Li2HgPb (No. 225)
functional: r2SCAN+rVV10
volume: 19.2 Å³/atom

LiLa6Sb (Fm-3m)
functional: GGA-PBEsol
volume: 30.3 Å³/atom

KSr3Cu4 (No. 187)
functional: r²SCAN
volume: 32.2 Å³/atom

YCd2InS4 (P-3m1)
functional: HSE06
volume: 25.8 Å³/atom